Simulation summary

Crystal; System; Theory; Remark; Result
C on O's site with added H near the interface of amorphous Al2O3 on β-Ga2O3(-201); site 3.4 Å deep in the β-Ga2O3 layer from interface 1; HISS; "one site in one model; a metastable level in HSE06; the passivant doesn't stay bonded at the defect; includes a wider rearrangement of the stack; an unsure charge correction; the same calculation in HSE06 missed its lab check"; "transition level above valence band of β-Ga2O3 (+5/+4) 3.81 eV; transition level above valence band of β-Ga2O3 (+4/+3) 2.21 eV"
C on O's site near the interface of amorphous SiO2 on β-Ga2O3(-201); site 3.2 Å deep in the β-Ga2O3 layer from interface 1; TASK; "one site in one model; a metastable level in HSE06; the same calculation in HSE06 missed its lab check"; "transition level above valence band of β-Ga2O3 (+1/0) 1.80 eV; transition level above valence band of β-Ga2O3 (0/-1) 1.70 eV; transition level above valence band of β-Ga2O3 (-1/-2) 1.63 eV"